Simulation summary

crystal & space group & theory & result \\
\hline
La2Tl2Bi & P63/mmc & a learned potential, which relaxed it where DFT didn't & volume, as a learned potential alone relaxes it 32.40 Å³ per atom; formation energy, as a learned potential alone relaxes it -0.700 eV per atom; energy above rivals, as a learned potential alone relaxes it 114 meV per atom \\
BiSiO2N & P4mm & hybrid DFT (HSE06) & computed least direct gap 2.25 eV \\
LuPtGe & Pnma & DFT (r2SCAN) & volume 18 Å³/atom \\
YSbTe & I4/mmm & DFT-PBEsol & formation energy -1.1 eV/atom \\
Ti₂B & #63 & DFT (r2SCAN) & width of the hyperbolic range of photon energy 0.00 eV; chroma C* 3; lightness L* 73; redness a* 2; yellowness b* 2; least plasma energy over polarisations 2.36 eV \\
LiGeSbTe₃ & #156 & hybrid DFT (HSE06) & computed band gap 1.1 eV \\
Cd2ZnTeO6 & P21/c & r²SCAN+rVV10 & hole mass in the heaviest direction 8.99 mₑ; holes' distance to the next band at their edge 0.02 eV; electrons' least distance to the next band, among the states near their edge 2.92 eV; holes' least distance to the next band, among the states near their edge 0.00 eV; distance from the electrons' edge to the other spin's 0.00 eV; distance from the holes' edge to the other spin's 0.00 eV \\
CaGaAl & #187 & DFT-PBEsol & volume 21 Å³/atom \\